First-principles data

crystal; system; functional; remark; nuclear quadrupole interaction constant C_Q(¹¹⁵In) [MHz]
In-Ga-Zn oxide (amorphous, 2:1:1 metal atomic ratio); In atom (bonded to 6 O at 2.05 to 2.45 Å), no defects, quench #3; LAK on r²SCAN geometries; "such values missed their lab check, which had only other elements; a learned potential made the glass"; 314